DFT results

r²SCAN, with independent particles run on Ca16Zr9Ta7O41N7 (P1), gap: own, wavelength: 365, pitch: 164, height: 292 finished: index of refraction of the film at 365 nm = 2.61, imaginary refractive index k of the film at 365 nm = 0.22
PBEsol, with independent particles run on ScTiO (P4/nmm), gap: HSE06, wavelength: 365, period: 100, width: 30, height: 150 finished: index of refraction of the film at 365 nm = 2.27, imaginary refractive index k of the film at 365 nm = 2.08
PBEsol, with independent particles run on La3Ni2Ge2 (Pbcm), gap: HSE06, wavelength: 365, period: 100, width: 30, height: 150 finished: index of refraction of the film at 365 nm = 2.33, imaginary refractive index k of the film at 365 nm = 2.75
r²SCAN+D4, with independent particles run on Bi2TeS5 (Cmcm), gap: own, wavelength: 365, period: 100, width: 30, height: 150 finished: index of refraction of the film at 365 nm = 2.88, imaginary refractive index k of the film at 365 nm = 2.12
PBEsol, with independent particles run on Mg6GaGe2 (Immm), gap: HSE06, wavelength: 365, period: 100, width: 30, height: 150 finished: index of refraction of the film at 365 nm = 1.95, imaginary refractive index k of the film at 365 nm = 4.00
r²SCAN+rVV10, with independent particles run on Fe5B2 (C2/c), gap: HSE06, wavelength: 365, period: 100, width: 30, height: 150 finished: index of refraction of the film at 365 nm = 2.35, imaginary refractive index k of the film at 365 nm = 2.66
r²SCAN with the gap of G0W0@r²SCAN, with independent particles run on LaZnSbO (P4/nmm), gap: G0W0, wavelength: 365, period: 100, width: 30, height: 150 finished: index of refraction of the film at 365 nm = 4.64, imaginary refractive index k of the film at 365 nm = 1.63
r²SCAN, with independent particles run on cuprite-type argentous oxide, gap: own, wavelength: 365, period: 100, width: 30, height: 150 finished: index of refraction of the film at 365 nm = 3.55, imaginary refractive index k of the film at 365 nm = 1.47
r²SCAN with the gap of VASP's r²SCAN, with independent particles run on Ba4NdIr3O12 (C2/m), gap: own, wavelength: 365, period: 100, width: 30, height: 150 finished: index of refraction of the film at 365 nm = 2.22, imaginary refractive index k of the film at 365 nm = 0.32
r²SCAN, with independent particles run on Zr4NiRu3 (Im-3m), gap: HSE06, wavelength: 365, period: 100, width: 30, height: 150 finished: index of refraction of the film at 365 nm = 3.62, imaginary refractive index k of the film at 365 nm = 2.97
r²SCAN+U, with independent particles run on TbFeO3 (Pnma), gap: own, wavelength: 365, period: 100, width: 30, height: 150 finished: index of refraction of the film at 365 nm = 2.57, imaginary refractive index k of the film at 365 nm = 0.45